DFT results

one-shot HSE06 on r²SCAN+rVV10 orbitals and geometries predicts that a freestanding (101)-oriented rutile GeO₂ (P42/mnm) film 6 cation layers thick (2×1 supercell, 2 × (O adsorbed as peroxide) per 46 Å² cell on each surface) (remark: this method missed its lab check; the k-mesh can miss a band edge) has an ionisation potential from the bulk valence band maximum averaged over the two faces of 9.98 eV.